DFT results

Calculations on MnSnZn (P4/nmm) (in the MnZnGe lattice) with DFT-HSE06 yield a calculated Eg of 0.00 eV.
With DD-r²SCANH, we obtain for AsBr6Li2Tl (R-3) (in the Li2TlSbBr6 lattice) a calculated minimum direct band gap of 4.220 eV.
Calculations on NbSi2 (Cmcm) (+1.2% biaxial strain parallel to (001)) with DFT-PBEsol yield a mean density of states in a window of roughly ±0.2 eV centred on EF of 0.425 states/eV per atom, a strain energy of 3.599 meV atom⁻¹ and a mean in-plane normal stress in the tension-positive convention of 3.254 GPa.
Calculations on CGe7 (P3m1) with MS2 yield a mean density of states in a window of roughly ±0.2 eV centred on EF of 0.063 states/eV per atom.